Al$_{5}$P$_{2}$AsBi$_{2}$ (C2) | r2SCAN+SOC (remark: doubtful) | average electron effective mass 0.34 m0
Bi$_{3}$Cd$_{2}$Ba$_{4}$As (Cm) | r2SCAN meta-GGA (remark: doubtful: the gap is so narrow that the bands may be inverted) | average electron effective mass 0.08 m0